Formula, Symmetry, Functional, Result
Zr3Cu2Si4, "C2/m, No. 12", DFT (r2SCAN), mean Bader basin volume (Zr) 14.4 Å³; mean Bader basin volume (Cu) 14.1 Å³; mean Bader basin volume (Si) 17.6 Å³
KTi2F7, "P2/m, No. 10", r2SCAN+U, mean Bader basin volume (K) 19.4 Å³; mean Bader basin volume (Ti) 7.9 Å³; mean Bader basin volume (F) 13.9 Å³
K3PdRh3O8, R-3m, DFT (r2SCAN), mean Bader basin volume (K) 17.0 Å³; mean Bader basin volume (Pd) 11.8 Å³; mean Bader basin volume (Rh) 12.6 Å³; mean Bader basin volume (O) 12.0 Å³
C28H18N4O4S4, "P-1, No. 2", r2SCAN+rVV10, mean Bader basin volume (C) 9.5 Å³; mean Bader basin volume (H) 6.0 Å³; mean Bader basin volume (O) 14.1 Å³; mean Bader basin volume (N) 22.3 Å³; mean Bader basin volume (S) 24.2 Å³
Ba2PdCuZn6, "Fm-3m, No. 225", DFT (r2SCAN), mean Bader basin volume (Ba) 28.1 Å³; mean Bader basin volume (Pd) 23.0 Å³; mean Bader basin volume (Cu) 16.8 Å³; mean Bader basin volume (Zn) 21.6 Å³
RbSbCl6, "C2/c, No. 15", r2SCAN+rVV10, mean Bader basin volume (Rb) 28.1 Å³; mean Bader basin volume (Sb) 12.2 Å³; mean Bader basin volume (Cl) 29.8 Å³
RuRh3Ga4, "P4/mmm, No. 123", DFT (r2SCAN), mean Bader basin volume (Ru) 16.2 Å³; mean Bader basin volume (Rh) 16.2 Å³; mean Bader basin volume (Ga) 10.7 Å³
Sr6RhPt, P-31c, DFT (r2SCAN), mean Bader basin volume (Sr) 34.1 Å³; mean Bader basin volume (Rh) 68.4 Å³; mean Bader basin volume (Pt) 60.7 Å³
La2In3Ge2, "C2/m, No. 12", DFT (r2SCAN), mean Bader basin volume (La) 24.0 Å³; mean Bader basin volume (In) 26.7 Å³; mean Bader basin volume (Ge) 25.6 Å³
C14H18MgO6, "P2_1/c, No. 14", r2SCAN+rVV10, mean Bader basin volume (Mg) 4.6 Å³; mean Bader basin volume (H) 6.3 Å³; mean Bader basin volume (C) 8.7 Å³; mean Bader basin volume (O) 15.9 Å³
SNAS (Sr3Al3NbSi2O14), -, DFT (r2SCAN), mean Bader basin volume (Sr) 17.0 Å³; mean Bader basin volume (Al) 3.5 Å³; mean Bader basin volume (Nb) 8.7 Å³; mean Bader basin volume (Si) 2.8 Å³; mean Bader basin volume (O) 15.6 Å³
CuSbSe, "P2_13, No. 198", DFT (r2SCAN), mean Bader basin volume (Cu) 13.5 Å³; mean Bader basin volume (Sb) 24.7 Å³; mean Bader basin volume (Se) 24.4 Å³
ScTi2Pd3, "Cmmm, No. 65", DFT (r2SCAN), mean Bader basin volume (Sc) 11.0 Å³; mean Bader basin volume (Ti) 10.8 Å³; mean Bader basin volume (Pd) 22.2 Å³
K3Li(SeO4)2, P-3m1, DFT (r2SCAN), mean Bader basin volume (K) 18.3 Å³; mean Bader basin volume (Li) 3.6 Å³; mean Bader basin volume (Se) 8.1 Å³; mean Bader basin volume (O) 16.8 Å³
NiRhSb6, "C2/m, No. 12", r2SCAN+rVV10, mean Bader basin volume (Ni) 14.1 Å³; mean Bader basin volume (Rh) 19.7 Å³; mean Bader basin volume (Sb) 26.8 Å³
Bi3ScTi3O12, "Pc, No. 7", DFT (r2SCAN), mean Bader basin volume (Bi) 17.6 Å³; mean Bader basin volume (Sc) 8.7 Å³; mean Bader basin volume (Ti) 7.1 Å³; mean Bader basin volume (O) 12.8 Å³